compound  case  theory  remark  result
otherwise clean Si(001)-2×1  reaction SiH2Cl* → SiH2* + Cl* (decomposition of an adsorbed fragment; the group's Cl moves to a surface Si atom that is two bonds from its site, and its Si atom bonds to a surface Si atom that is bonded to its site) at neighbouring atoms of two dimers in one row (Si-SiH2Cl and Si-Cl), 2.36 nm² cell  rev-vdW-DF2//r2SCAN+rVV10  r2SCAN+rVV10 missed its lab check on barriers; a spin crossing wasn't calculated; its electronic state is in doubt  activation barrier 0.53 eV; energy barrier of the reverse step 1.14 eV
model SiOCH: methylated a-SiO2, 2.8 Si-CH3 nm⁻², 1.4 OH nm⁻²  reaction O-H* + Ru(PhEt)(Et-chd) → O-Ru(PhEt)(Et-chd·H)* (Ru(PhEt)(Et-chd) = (1-ethyl-1,4-cyclohexadiene)(ethylbenzene)ruthenium) at a full inhibitor layer of (dimethylamino)trimethylsilane (bound by SiMe3(NMe2) + H* → SiC3H9* + C2H7N; 0.7 per nm²), 1.45 nm² surface unit cell  optB88-vdW//r2SCAN+rVV10  not checked against measurements; a spectator ligand has slipped on or left its metal; crowded by its periodic images; one patch of a glass that a learned potential made; the slab may have a lower form  barrier height measured from the adsorbed state 2.00 eV
bare Mo(110) surface  reaction MoO2Br2 → MoOBr2* + O*, 1.12 nm² surface unit cell  RPBE//r2SCAN+rVV10  r2SCAN+rVV10 missed its lab check on barriers; a higher saddle may lie on the way; a structure isn't fully relaxed; an unconfirmed saddle; the adsorbed molecule has a nearly broken bond  barrier height measured from the adsorbed state 0.02 eV
amorphous HfO2 with 6.7 OH per nm², carrying the product of MoOCl4 → MoOCl3* + Cl*  reaction MoOCl3* + H2 → MoHCl3(OH)* (with further changes of bonds), 1.19 nm² cell  HSE06-D3(BJ)//r2SCAN+rVV10  not checked against measurements; one patch of a glass that a learned potential made; other bonds change too; the precursor's own reaction is doubtful; the reference surface relaxed to a lower form  barrier height measured from the adsorbed state 1.93 eV; saddle-point energy relative to the isolated reactants 1.89 eV; ΔEr for forming the adsorbed products from the non-interacting reactants, with the surface annealed -0.15 eV
H-covered Si0.5Ge0.5(001)-(2×1) under −2.0% epitaxial strain, commensurate with Si  reaction H* + H* → H2(g) (recombinative desorption) at neighbouring atoms of two dimers in one row (Ge-H and Ge-H), surface cell area 2.36 nm²  rev-vdW-DF2//r2SCAN+rVV10  r2SCAN+rVV10 missed its lab check on barriers; no saddle was found; one random arrangement of the alloy  activation barrier 1.56 eV
β-phase Si3N4 (0001) surface functionalized with OH at 6.0 groups/nm² and NH at 6.0 groups/nm²  etch step (*N)2(*NH)SiF + HCl(g) → (*N)(*NH)SiClF + *NH (HCl breaking the Si-N back bond (to *N)), 1.50 nm² supercell  r2SCAN+rVV10  this method missed its lab check on barriers; the surface is metastable, as it has a lower form  barrier height ΔE‡ above the adsorbed pre-reaction complex 1.53 eV; ΔETS vs. isolated reactants 1.23 eV; reverse energy barrier ΔE‡ relative to an intermediate 0.16 eV; effective barrier (largest energy rise from an earlier to a later state along the pathway) 1.53 eV
Cu2O(100) with 5.6×10¹⁴ cm⁻² bridging OH (copper native oxide model)  reaction O-H* + CoCp2 → O-Co(C5H5)* + CpH (CoCp2 = bis(cyclopentadienyl)cobalt), 1.43 nm² surface unit cell  HSE06-D3(BJ)//r2SCAN+rVV10  r2SCAN+rVV10 missed its lab check on barriers; a spin crossing wasn't calculated; its electronic state is in doubt  barrier height measured from the adsorbed state 1.39 eV; saddle-point energy relative to the isolated reactants 0.55 eV
amorphous AlOF  ligand transfer F* + SiCl4 → Cl* + SiFCl3, which hands Cl to a top Al atom (originally bonded to 4 F and 2 O), surface unit cell of 1.39 nm²  RPBE//r2SCAN+rVV10  r2SCAN+rVV10 missed its lab check on barriers; a lower path may exist; one site of one small amorphous model; the starting site has a lower form  barrier height measured from the adsorbed state 1.53 eV; ΔETS (relative to the separated reactants) 1.87 eV; reverse barrier from the adsorbed products 1.68 eV; effective barrier including desorption, defined as the largest rise from any state to a later state 1.87 eV
clean Si(001)-2×1  reaction GeH4(g) → GeH3* + H* (dissociative adsorption; GeH3 goes to the Ga atom and H to the Si atom) at the two atoms of one dimer (bare Si and bare Ga), 2.36 nm² cell  rev-vdW-DF2//r2SCAN+rVV10  r2SCAN+rVV10 missed its lab check on barriers  ΔE‡ (from the adsorbed state) 0.50 eV; energy of the transition state above the separated reactants 0.15 eV; energy barrier of the reverse step 1.64 eV; overall reaction barrier, maximum energy rise from any state to a subsequent state 0.50 eV
H-terminated Ge(100)-(2×1) (one H per dimer atom)  etch step (*Ge)2(*GeH)GeF + HF(g) + NH3(g) → (*Ge)(*GeH)GeF2 + *GeH + NH3(g) (HF breaking the Ge-Ge back bond, with NH3 as the proton's relay), 1.28 nm² supercell  rev-vdW-DF2//r2SCAN+rVV10  r2SCAN+rVV10 missed its lab check on barriers; a higher saddle may lie on the way; the saddle covers only a later part of the step  barrier height ΔE‡ above the adsorbed pre-reaction complex 1.45 eV; ΔETS vs. isolated reactants 0.26 eV
bare Cu(111) surface  etch step CCl4(g) → CCl3 (on 3 Cu) + Cl (on 3 Cu), where the CCl3 is held only through its Cl, with no bond from its C to the surface (CCl4 breaking its C-Cl bond), surface unit cell of 0.88 nm²  RPBE//r2SCAN+rVV10  not checked against measurements  barrier height measured from the adsorbed state 0.17 eV; ΔETS (relative to the separated reactants) 0.77 eV; overall activation energy, taken as the largest climb from any state to a later one 0.77 eV
hydroxylated alpha-Al2O3 (0001) surface with 15.3 bridging OH groups per square nanometre  reaction O-H* + SiMe3Cl → O-SiMe3* + HCl (first ligand exchange), surface cell area 1.37 nm²  RPBE//r2SCAN+rVV10  r2SCAN+rVV10 missed its lab check on barriers; a lower path may exist  ΔE‡ (from the adsorbed state) 2.14 eV; energy of the transition state above the separated reactants 2.31 eV; energetic span of the reaction path, desorption included (largest rise from any state to a later one) 2.31 eV
F-terminated bixbyite In2O3(111) (3.4 F nm⁻²)  ligand transfer F* + SiHCl(CH3)2 → Cl* + SiHF(CH3)2, which hands Cl to a top In atom (originally bonded to 3 O and 3 F), surface unit cell of 1.78 nm²  RPBE//r2SCAN+rVV10  r2SCAN+rVV10 missed its lab check on barriers  barrier height measured from the adsorbed state 1.05 eV; ΔETS (relative to the separated reactants) 1.42 eV; reverse barrier from the adsorbed products 1.65 eV; effective barrier including desorption, defined as the largest rise from any state to a later state 1.42 eV
AlN(0001) (top-layer Al sites: 75% Al-OH, 25% Al-H2O)  etch step *Al + *OH + HF(g) + H2O(g) → *Al-F + H2O(g) + H2O(g) (HF turning OH into H2O, with H2O as the proton's relay), 1.00 nm² supercell  r2SCAN+rVV10  not checked against measurements; a lower path may exist; other bonds change too; the polar slab has an unscreened field; the surface is metastable, as it has a lower form  activation barrier (from an intermediate) 0.68 eV; ΔETS vs. isolated reactants -0.88 eV; reverse barrier from the adsorbed products 0.96 eV; overall reaction barrier, taken as the greatest climb from any state to a later one on the energy profile including desorption 1.42 eV
bare TiN(100) slab  reaction acetone → C3H6O* (in which its C bonds to the surface's N), 1.16 nm² surface unit cell  RPBE//r2SCAN+rVV10  r2SCAN+rVV10 missed its lab check on barriers  barrier height measured from the adsorbed state 0.81 eV; saddle-point energy relative to the isolated reactants 0.82 eV
bare Ru(0001) surface  reaction [C2F3O2]* + Hf(NMe2)4 → NMe2* + [C2F3O2]Hf(NMe2)3* (Hf(NMe2)4 = tetrakis(dimethylamido)hafnium) at a full inhibitor layer of CF3COOH (bound by CF3COOH → C2O2F3* + ½ H2; 6.3 per nm²), 1.57 nm² surface unit cell  rev-vdW-DF2//r2SCAN+rVV10  not checked against measurements; from a constrained structure, not a true saddle; its electronic state is in doubt; the adsorbed precursor is ionized, so this holds only at about one per cell  barrier height measured from the adsorbed state 6.56 eV